Computed values

formula	symmetry	theory	remark	formation enthalpy [eV per atom]
Sb4 Si1 Te7	P-3m1	rev-vdW-DF2	-	-0.07
AuAlS2 (gold aluminum sulfide)	I-42d	r2SCAN	-	-0.73
V6Ga2C (vanadium gallium carbide)	I4/mmm	PBEsol	-	-0.31
TaReTe4	Pmmn	LDA	-	-0.24
Al4 B2 In1 N7	R3m	PET-MAD-S 1.6 (machine-learned potential)	-	-0.98
MgHgZn4Te6 (magnesium mercury zinc telluride)	P3m1	PET-OMat-S+D3(BJ) (machine-learned potential)	-	-0.39
FeCo4Zn2Sn intermetallic	P4/mmm	HSE06	doubtful: it includes the strain energy of another functional's geometry	0.04
Sn2Zr2O (tin zirconium oxide)	P4/mmm	SevenNet-0 (machine-learned potential)	-	-1.05